DFT-LDA run on In2NiAg (#156) finished: density of states within about 0.2 eV of the Fermi energy = 0.518 states/eV per atom